DFT results

formula & symmetry & case & measured & functional & remark & refractive index & birefringence \\
\hline
scheelite-type KIO$_{4}$ & - & - & refractive index = 1.6205 (tetragonal, at 589 nm) & hybrid DFT (HSE06) & of the electrons alone, at long wavelengths & 1.57 & 0.0227 \\
rock-salt RbBr & Fm-3m & - & refractive index = 1.553 (single crystal, at 589 nm, 298 K) & DFT (PBE) & of the electrons alone, at long wavelengths & 1.57 & 0.000 \\
rhombohedral B$_{4}$C & - & - & refractive index = 3.231 (trigonal, at 589 nm) & hybrid DFT (HSE06) & of the electrons alone, at long wavelengths & 2.69 & 0.253 \\
ZnBa$_{3}$Sb$_{2}$O$_{9}$ & P6$_{3}$/mmc, hexagonal & - & - & DFT (PBEsol) & of the electrons alone, at long wavelengths & 2.10 & 0.0381 \\
scheelite-type PbWO4 & I41/a & - & refractive index = 2.16 (tetragonal), size of the birefringence = 0.08 (stolzite, at 589 nm) & RPBE & of the electrons alone, at long wavelengths & 2.12 & 0.0624 \\
NdAlO3 & R-3c & - & - & revPBE & of the electrons alone, at long wavelengths & 2.13 & 0.0331 \\
frankdicksonite (BaF$_{2}$) & - & - & refractive index = 1.475 (cubic, at 589 nm) & B3LYP & of the electrons alone, at long wavelengths & 1.47 & 0.000 \\
wurtzite CdSe & P6$_{3}$mc, hexagonal & - & refractive index = 2.64, size of the birefringence = 0.019 (single crystal, positive uniaxial) & r2SCANh & of the electrons alone, at long wavelengths & 2.45 & 0.0178 \\
Mo$_{3}$K$_{2}$O$_{10}$ & C2/c, monoclinic & - & - & r2SCANh & of the electrons alone, at long wavelengths & 1.74 & 0.0798 \\
AgI & F-43m & - & refractive index = 2.22 (sphalerite, at 589 nm); AgI (iodyrite, P63mc): size of the birefringence = 0.01 (single crystal, at 589 nm) & r2SCANh & of the electrons alone, at long wavelengths & 2.09 & 0.000 \\
KClO4 & Pnma & - & refractive index = 1.4737 (orthorhombic, at 589 nm, single value) & HSE06+D3 & of the electrons alone, at long wavelengths & 1.47 & 0.00304 \\
rutile SnO$_{2}$ & - & - & refractive index = 2.09 (at 589 nm), size of the birefringence = 0.096 (cassiterite, at 589 nm, mean value, natural mineral) & RPBE & of the electrons alone, at long wavelengths & 2.23 & 0.0552 \\
rock-salt CaS & Fm-3m & on the r2SCAN structure & - & hybrid DFT (HSE06) & on the structure from r²SCAN, of the electrons alone, at long wavelengths & 2.11 & 0.000 \\
Ti$_{4}$CdCu$_{3}$O$_{12}$ & Im$\bar{3}$, cubic & - & - & PBE+D3 & of the electrons alone, at long wavelengths & 3.28 & 0.000 \\
Bi2Mo3O12 & P21/c & - & - & RPBE & it relaxed far from the starting structure; of the electrons alone, at long wavelengths & 1.93 & 0.422 \\
rhombohedral Bi2Te3 & R-3m & - & refractive index = 9 (at 15000 nm) & BLYP & it relaxed far from the starting structure; of the electrons alone, at long wavelengths & 3.45 & 2.48 \\
cubic SnBaO$_{3}$ & - & - & refractive index = 2.2 (cubic perovskite, single crystal, at 400 nm) & revPBE+D3 & of the electrons alone, at long wavelengths & 2.23 & 0.000 \\
FeLiPO$_{4}$ & Pnma, orthorhombic & on the r2SCAN+U structure & refractive index = 1.7 (triphylite, at 589 nm, greatest principal value), size of the birefringence = 0.007 (triphylite, at 589 nm) & hybrid DFT (HSE06) & on the structure from r²SCAN+U, of the electrons alone, at long wavelengths & 1.71 & 0.00981 \\
double perovskite TiMgLa$_{2}$O$_{6}$ & - & - & - & PBE0 & of the electrons alone, at long wavelengths & 2.11 & 0.0309 \\
cristobalite-type BPO$_{4}$ & - & on the r2SCAN structure & refractive index = 1.597 (high-cristobalite type, at 589 nm, mean index), size of the birefringence = 0.0052 (at 1014 nm) & r2SCAN with independent particles and HSE06's gap, at long wavelengths & - & 1.58 & 0.0125 \\
rock salt KCl & Fm$\bar{3}$m, cubic & - & refractive index = 1.5 (at 10600 nm, 298 K) & BLYP & of the electrons alone, at long wavelengths & 1.49 & 0.000 \\
β-Mo$_{2}$Bi$_{2}$O$_{9}$ & - & - & - & PBE+D3 & D3 may have made this false; of the electrons alone, at long wavelengths & 2.32 & 0.0535 \\
ZrSiO$_{4}$ & I4$_{1}$/amd, tetragonal & - & refractive index = 1.92 (zircon, visible light), size of the birefringence = 0.055 (zircon, single crystal, visible) & r2SCANh & of the electrons alone, at long wavelengths & 1.93 & 0.0507 \\
cubic AlSb & - & on the r2SCAN+rVV10 structure & refractive index = 3.18 & DFT (r2SCAN) & of the electrons alone, at long wavelengths & 3.19 & 0.000 \\